Calculated properties

rev-vdW-DF2//r²SCAN+rVV10 run on amorphous SiO2 film surface with an areal OH density of 4.1/nm², reaction O-H* + HfI4 → O-HfI3* + HI at a full inhibitor layer of butylphosphonic acid (bound by BuPO3H2 + OH* → PC4H10O3* + H2O; 3.4 per nm²), supercell area of 1.45 nm² (remark: not checked against measurements; an unconfirmed saddle; one patch of a glass that a learned potential made; the slab has a lower form) finished: transition-state energy (relative to the separated reactants) = 1.39 eV, activation barrier (from the adsorbed state) = 2.61 eV, shift of the transition-state energy by the inhibitor (inhibited less uninhibited surface, each at its best site) = 1.97 eV